Computed values

r2SCAN+U gives CsK2FeO4 (Fmm2) a computed smallest direct gap of 1.03 eV. r2SCAN+rVV10 predicts that CsZnScSe3 (Cmcm) has a computed smallest direct gap of 2.02 eV. HSE06 predicts that KCuTe (P6_3/mmc) has a computed smallest direct gap of 1.67 eV. r2SCAN+U gives K2Mn3F12 (R3m) a computed smallest direct gap of 0.85 eV. HSE06 gives Ca3PbSe4 (P4/mmm) a computed smallest direct gap of 1.50 eV. r2SCAN+rVV10 predicts that CsMn2AsS (Cmmm) has a computed smallest direct gap of 1.24 eV. r2SCAN gives Ba2LuPaO6 (R-3) a computed smallest direct gap of 3.64 eV. HSE06 gives KCuCl2 (C2/m) a computed smallest direct gap of 4.62 eV.